| Compound | Space group | Case | Method | Remark | Principal ⁹¹Zr hyperfine value (smallest in size) [MHz] | Principal ⁹¹Zr hyperfine value (middle in size) [MHz] | Principal ⁹¹Zr hyperfine value (largest in size) [MHz] |
|---|---|---|---|---|---|---|---|
| monoclinic ZrO2 | P21/c | Ge atom occupying a Zr lattice site adjacent to a Si atom occupying a Zr lattice site (Ge(Zr)–Si(Zr)), charge -1, spin 1/2, about C1 symmetry, nucleus: Zr with 7 O at 2.05 to 2.27 Å, 3.64 Å from the atom with the most spin | hybrid DFT (HSE06) | this charge is never the stable one; the isotropic part is numerically unsure by about 3 MHz; the isotropic part lacks core polarization | -3.90 | -4.35 | -7.65 |
| HfZrO4 | Pc | Ga atom occupying a Hf lattice site adjacent to a Si atom occupying a Hf lattice site (Ga(Hf)–Si(Hf)), polar orthorhombic phase, Hf and Zr in alternate (001) planes, charge 0, spin 1/2, about C1 symmetry, nucleus: Zr with 7 O at 2.04 to 2.33 Å, 3.45 Å from the atom with the most spin | hybrid DFT (HSE06) | a lower, rearranged state exists; the isotropic part is numerically unsure by about 3 MHz; the isotropic part lacks core polarization | 3.63 | 3.99 | 4.38 |